Simulation summary

## SnGeTe2 (space group Pmn2_1)
rev-vdW-DF2 results
formation energy: -0.16 eV/atom

## Mn9Cu3C2N (space group P-3m1)
PBEsol results
formation energy: -0.01 eV/atom

## Al2NP (space group R3m)
PBE+D3 results
remark: doubtful: it includes the strain energy of another functional's geometry
formation energy: -0.71 eV/atom

## VMo2ReS8, 2D sheet
PET-OMat-S (machine-learned potential) results
formation energy: -0.84 eV/atom

## ZnSb2O4 (space group P42/mbc)
revPBE+D3(BJ) results
formation energy: -1.18 eV/atom

## IrCo2 (space group Immm)
PBEsol results
remark: doubtful
formation energy: 0.08 eV/atom

## Mg3CdI8, sheet
revTPSS results
remark: doubtful: it includes the strain energy of another functional's geometry
formation energy: -1.10 eV/atom

## As4S2Se2Br3Cl (space group Pm)
MACE-MPA-0+D3(BJ) (machine-learned potential) results
formation energy: -0.44 eV/atom

## Hf3TiCN3 (space group R3m)
PBE results
formation energy: -1.57 eV/atom

## Sn3SiGe4 (space group P3m1)
LDA results
remark: doubtful: it includes the strain energy of another functional's geometry
formation energy: 0.11 eV/atom

## theta-aluminium oxide (space group C2/m)
LDA results
remark: doubtful: it includes the strain energy of another functional's geometry
formation energy: -3.38 eV/atom
experiment: Al2O3 (corundum, R-3c): formation enthalpy = -1674.8 kJ/mol (298 K)

## 3R-molybdenum(IV) telluride (space group R3m), 2D sheet, 1L nanosheet
PW91 results
remark: doubtful: it includes the strain energy of another functional's geometry
formation energy: -0.28 eV/atom

## Al4P2AsSb (space group R3m)
revPBE+D3(BJ) results
remark: doubtful: it includes the strain energy of another functional's geometry
formation energy: -0.29 eV/atom

## barium tellurite (space group P2_1/m)
r²SCAN results
formation energy: -2.15 eV/atom

## rhombohedral germanium monoselenide (space group R3m)
PBEsol results
formation energy: -0.26 eV/atom
experiment: GeSe (Pnma): formation enthalpy = -50.3 kJ/mol, or -0.261 eV/atom (298.15 K, fluorine combustion calorimetry)

## Mg2Ag5 (space group C2/m)
PBE results
formation energy: -0.18 eV/atom

## Cd3Zn2S5 (space group Cm)
r²SCAN+D3(BJ) results
remark: doubtful: it includes the strain energy of another functional's geometry
formation energy: -0.90 eV/atom

## antimony tritelluride (space group R-3m), 2D sheet, 1L nanosheet
PBE+D3(BJ) results
formation energy: -0.03 eV/atom

## Hf3SSe5 (space group R3), 2D sheet, 1L nanosheet
LDA results
remark: doubtful: it includes the strain energy of another functional's geometry
formation energy: -1.33 eV/atom

## Zr2Sn2S4Te3Se, 2D sheet
WC results
remark: doubtful: it includes the strain energy of another functional's geometry
formation energy: -0.75 eV/atom

## Y2ScAlN4 (space group R3m)
PBEsol results
formation energy: -1.66 eV/atom

## Co3Ni3Cd2N2 (space group Pmmm)
r²SCAN results
remark: doubtful: it includes the strain energy of another functional's geometry
formation energy: -0.01 eV/atom

## HfGe3Si2N8 (space group Pm)
PET-OMat-S+D3(BJ) (machine-learned potential) results
formation energy: -0.70 eV/atom

## TiSn2S2Se4 (space group P3m1)
PBE+D3(BJ) results
formation energy: -0.65 eV/atom